Simulation summary

Formula  Symmetry  System  Theory  Remark  Result
W-Co-Pt-Ni compound W6CoPtNi4  Amm2, #38  -4.5% biaxial strain in the (100) plane, other dimensions held  HSE06  -  DOS within ~0.4 eV of EF 0.486 states/eV per atom; energy difference ΔE with respect to the unstrained lattice 138.7 meV per atom; average in-plane stress (tensile positive) -41.57 GPa
Mg4BC  P-3m1, #164  P-3m1 order with 0% unlike pairs  PBEsol+D3  -  DOS within ~0.4 eV of EF 0.255 states/eV per atom
NbHfPt2Se8  C2/m  on the lattice of NbHfPt2S8  HSE06  -  DOS within ~0.4 eV of EF 0.207 states/eV per atom
Ta2Sn2S7Se  P3m1  -  rVV10  -  DOS within ~0.4 eV of EF 0.349 states/eV per atom; Hill shear modulus 24.01 GPa; Young's modulus (Voigt–Reuss–Hill average) 60.31 GPa; stiffness matrix element C11 129.3 GPa; stiffness matrix element C12 36.22 GPa; stiffness matrix element C13 14.87 GPa
SrFeN2  Cmce  -  vdW-DF-cx  -  DOS within ~0.4 eV of EF 0.626 states/eV per atom
ordered Ni4Zn2.5Hg0.5Ge  Cmmm, #65  +1.6% biaxial strain in the (001) plane  r2SCAN  -  DOS within ~0.4 eV of EF 0.470 states/eV per atom; energy difference ΔE with respect to the unstrained lattice 1.257 meV per atom; average in-plane stress (tensile positive) 1.722 GPa
scandium rhodium cobalt silicide (ScRhCoSi2)  C2, #5  +0.5% uniaxial strain along [100]  PBEsol  -  DOS within ~0.4 eV of EF 0.517 states/eV per atom; energy difference ΔE with respect to the unstrained lattice 0.302 meV per atom; stress along the uniaxial loading direction (positive for tension) 1.304 GPa
ordered Co3Al2.5Ga1.5  Pm, #6  -  HSE06  -  DOS within ~0.4 eV of EF 0.453 states/eV per atom
RuZr5N5  C2/m  -1.5% uniaxial strain along [100]  r2SCAN  -  DOS within ~0.4 eV of EF 0.510 states/eV per atom; stress along the uniaxial loading direction (positive for tension) -3.028 GPa
tin tungsten selenide (SnW3Se8)  Imm2, #44  -  GFN1-xTB (tight binding)  doubtful: it relaxed to a cell whose proportions differ from the given one's by over 8%  DOS within ~0.4 eV of EF 0.270 states/eV per atom
Cr-Ir compound CrIr3  Cmcm, #63  -  HSE06  doubtful: a missing or small moment may come from starting with too little spin, or none  DOS within ~0.4 eV of EF 0.652 states/eV per atom
molybdenum indium oxide (Mo3InO9)  P6mm, #183  +3.6% uniaxial strain along [0001]  r2SCAN  -  DOS within ~0.4 eV of EF 0.199 states/eV per atom; spin polarization ratio near the Fermi energy 71.80 %; maximum local spin moment 0.323 μ_B; energy difference ΔE with respect to the unstrained lattice 3.033 meV per atom; stress along the uniaxial loading direction (positive for tension) 1.929 GPa
Lu2Nb2O7  Fd-3m  -  r2SCAN  -  DOS within ~0.4 eV of EF 0.348 states/eV per atom
Fe-Co-Ni compound Fe5CoNi6  Immm, #71  on the lattice of Fe5CoPt6  r2SCAN  -  DOS within ~0.4 eV of EF 0.724 states/eV per atom; spin polarization ratio near the Fermi energy -59.96 %; maximum local spin moment 3.339 μ_B
SrCa2Cr3Ni3P6  F222, #22  -  mTASK  -  DOS within ~0.4 eV of EF 0.535 states/eV per atom
Ir-Co compound Ir5Co7  P3m1, #156  -  HSE06  not the ground state  DOS within ~0.4 eV of EF 0.446 states/eV per atom; spin polarization ratio near the Fermi energy -20.54 %; maximum local spin moment 2.321 μ_B
YIrAgAl5  C2/m  +2% uniaxial strain along [010]  r2SCAN  -  DOS within ~0.4 eV of EF 0.311 states/eV per atom; energy difference ΔE with respect to the unstrained lattice 2.605 meV per atom; stress along the uniaxial loading direction (positive for tension) 2.236 GPa
W-Cu-Pt-Ni compound W2Cu5Pt7Ni2  I-42m, #121  -  PBEsol  -  DOS within ~0.4 eV of EF 0.719 states/eV per atom
NbW3S3Se5  P3m1  -1% biaxial strain in the (0001) plane  GFN1-xTB (tight binding)  doubtful: it relaxed to a cell whose proportions differ from the given one's by over 8%  DOS within ~0.4 eV of EF 0.407 states/eV per atom; energy difference ΔE with respect to the unstrained lattice 2.143 meV per atom; average in-plane stress (tensile positive) -1.997 GPa
ZrTiTe6  P-1  -  rev-vdW-DF2  -  DOS within ~0.4 eV of EF 0.357 states/eV per atom
tantalum cobalt nickel silicide (Ta4CoNi3Si4)  Pmm2, #25  -  PBEsol  -  DOS within ~0.4 eV of EF 0.439 states/eV per atom
In4SbAs3Ge4S4  R3m, #160  -  MS0  -  DOS within ~0.4 eV of EF 0.056 states/eV per atom
cesium manganese iron oxide (CsMnFeO6)  P-31m, #162  on the lattice of CsMnOsO6  BEEF-vdW  -  DOS within ~0.4 eV of EF 0.515 states/eV per atom; spin polarization ratio near the Fermi energy 51.73 %; maximum local spin moment 1.865 μ_B
Sr2PdPt5Al4  Cmmm  -  rev-vdW-DF2+SOC  doubtful  DOS within ~0.4 eV of EF 0.274 states/eV per atom
Ta-Nb-V compound Ta8NbV5  Pm, #6  -  SG4  -  DOS within ~0.4 eV of EF 1.493 states/eV per atom
Al3P2As  C2/m, #12  Immm order  r2SCAN  -  DOS within ~0.4 eV of EF 0.276 states/eV per atom
zirconium aluminum carbide (Zr5Al3C)  P6_3/mcm, #193  -  BEEF-vdW  -  DOS within ~0.4 eV of EF 0.782 states/eV per atom
titanium tin niobium selenide (TiSn2NbSe8)  P3m1, #156  -  OFR2  -  DOS within ~0.4 eV of EF 0.305 states/eV per atom
ordered Mg0.5Zn0.5LaIn  C2/m, #12  -  HSE06  -  DOS within ~0.4 eV of EF 0.715 states/eV per atom
lithium tantalum oxide (Li2TaO3)  C2/m, #12  Imm2 order  PBEsol  -  DOS within ~0.4 eV of EF 0.190 states/eV per atom; energy relative to the C2/m ordering -19.32 meV per atom
As  C2/m, #12  -  r²SCAN+rVV10  -  DOS within ~0.4 eV of EF 0.117 states/eV per atom
yttrium silicide (Y4Si3)  I-43d, #220  at 1.5 GPa  TPSS  -  DOS within ~0.4 eV of EF 0.435 states/eV per atom